We ran DFT (LDA) on antipolar orthorhombic Hf0.5Zr0.5O2 (space group Pbca) in which aluminum and cerium substitute for 12.5% and 6.25% of the cations, respectively, and 3.12% of the oxygen sites are left empty to compensate (unstressed, disorder represented by a single Hf13Zr13Al4Ce2O62 quasirandom cell) (remark: not checked against measurements) and found that its relative energy (polar Pca2_1 phase = 0) is -3.7 meV per formula unit.
When an O atom (bonded to 4 Zn; 3.08 Å from the defect) at interstitial H (charge +1; as a hydroxyl; nearest metals Zn at 2.4 Å, Zn at 2.5 Å, Zn at 2.5 Å, Zn at 2.6 Å and Zn at 2.6 Å) in a-Ga-Zn-O (cation ratio Ga:Zn = 1:5) is calculated with DFT-r2SCAN (remark: not checked against measurements; a learned potential made the glass; without the cell's charged background, about 0.2 eV higher per unit of positive charge; with the core hole its sign may differ), the O 1s binding energy shift without final-state effects, relative to the O average in the defect-free film is 0.15 eV and the initial-state chemical shift of the O 1s XPS binding energy from the same atom's defect-free value is 0.09 eV.
We ran r²SCAN-D4/SMD//B3LYP-D4 on the aqueous cleavage of the Si-O bond of Si(CH3)3-OSiH3 (a cluster model of a low-k organosilicate) by HF with H3PO4 (3 further explicit waters, etchant at 1 mol/L, its parts already together, direct path with no adduct) (remark: this method missed its lab check) and found that its Gibbs free energy barrier at 25 °C (largest rise from the reactants or any preceding minimum) is 93.8 kJ/mol and its lg(k/s⁻¹) per bond from Eyring theory at 25 °C and c(preassociated etchant) = 1 mol/L is -3.6.
We ran PBE0-D3(BJ)//ωB97X-D3(BJ) on the gas-phase dissociative electron attachment e⁻ + WO2(NEtMe)2 → WO2(NEtMe) + NEtMe⁻ (remark: not checked against measurements) and found that its thermochemical threshold at 0 K is 3.29 eV.
When gaseous Cr(OH) (name: hydroxochromium) is calculated with binary-encounter-Bethe (BEB) theory on Hartree-Fock orbitals with an ωB97M-V threshold (remark: not checked against measurements; Hartree-Fock's electronic state may differ from DFT's), the total electron-impact ionization cross section Q_ion(50 eV) is 5.29 Å², the total electron-impact ionization cross section Q_ion(70 eV) is 5.57 Å², the total electron-impact ionization cross section Q_ion(100 eV) is 5.54 Å², the total electron-impact ionization cross section Q_ion(200 eV) is 4.68 Å², the total electron-impact ionization cross section Q_ion(500 eV) is 2.95 Å² and the total electron-impact ionization cross section Q_ion(1000 eV) is 1.85 Å².
We ran DFT-PBEsol on the band of the bend of NH bonded to three Al (the 2nd highest in wavenumber of 4 such; one mode per cell) at the reacting site after the step N-H* + SiMe3(NMe2) → N-SiMe3* + HNMe2 on AlN(10-10) with all Al on-top sites singly occupied by NH2 and all N on-top sites by H (supercell cross-section 0.9 nm²) (remark: not checked against measurements; the product may have lower forms; rough, from few k-points) and found that its infrared band strength per cell, summed over the two in-plane axes is 510 km/mol.
We ran rev-vdW-DF2 on an ordered monolayer of the phosphonic acid C10H6F17O3P (R-PO(OH)2 → RPO3H* + H*, R = 1H,1H,2H,2H-perfluorodecyl, H* on a surface anion) on clean Cu2O(111) surface (1.61 × 10¹⁴ molecules/cm², 1 per cell) (remark: this kind of calculation missed its lab check; such tilts were far too large; a non-stoichiometric surface may be more stable; protons moved, so the layer isn't quite the equation's product; includes a rearrangement of the surface) and found that its chain tilt angle from the surface normal is 71 deg.
We ran DFT-r2SCAN on wurtzite-phase Al0.75Sc0.25N in which arsenic occupies 2.08% of the anion positions (unstressed, disorder represented by a single Al36Sc12N47As quasirandom cell) and found that its longitudinal acoustic velocity along c (open circuit) is 9.30 km/s.
We ran transition-state theory on optB88-vdW//r²SCAN+rVV10 on the reaction MoCl5 → MoCl4* + Cl* at a full inhibitor layer of hexafluoroacetylacetone (enol) (bound by Hhfac → C5HO2F6* + ½ H2; 2.8 per nm²) on bare TiN(100) (1.78 nm² cell, gas at 10 Pa) (remark: not checked against measurements; a product has no bond to the surface, and might desorb; an unconfirmed saddle; other bonds change too; with estimated vibrations) and found that its common logarithm of the rate coefficient for the reverse process (per second) at 400 °C is 2.1.
We ran one-shot HSE06 on r²SCAN+rVV10 orbitals and geometries on a polar o-phase (Pca21) HfO2 (001) film with 6 layers of metal ions and vacuum on both sides (c as polar axis, positive polar surface functionalized with NH2⁻ and negative one with H⁺, areal density 1 per 26 Å² each) (remark: this method missed its lab check; sensitive to the arrangement of H; the k-mesh can miss a band edge) and found that its ionisation energy from the bulk band edge (polarisation's positive face) is 6.33 eV and its E_vac − E_VBM(bulk) at the negative polar surface is 7.62 eV.
When the reaction Ti(N(CH3)2)Cl* → Ti(N(CH3)2)* + Cl* on Si-terminated C49-TiSi2(021) (axes a < c < b) is calculated with harmonic transition-state theory on r²SCAN+rVV10//rev-vdW-DF2 (remark: the same calculation in rev-vdW-DF2 missed its lab check on barriers), the log₁₀ of the forward rate constant kf (s⁻¹) at 200 °C is 5.6, the log₁₀ of the forward rate constant kf (s⁻¹) at 300 °C is 7.0, the log₁₀ of the forward rate constant kf (s⁻¹) at 400 °C is 8.0 and the log10 of the reverse rate coefficient in s⁻¹ per surface site at 300 °C, for unit coverages of the reacting species is 7.9.
When the point defect As_O in α-aluminum oxide (defect charge -1, conc. 1E20 cm-3, w/o free-carrier scattering, directional avg.) is calculated with r²SCAN + T-matrix and Boltzmann transport (remark: this method missed its lab check on dopants that give free carriers; the defect's scattering is probably a little low), the phonon thermal conductivity kph at 300 K for a Casimir length of 20 nm is 9.69 W/(m·K), the phonon thermal conductivity kph at 300 K for a Casimir length of 100 nm is 14.3 W/(m·K) and the phonon thermal conductivity kph at 300 K for a Casimir length of 1000 nm is 20.4 W/(m·K).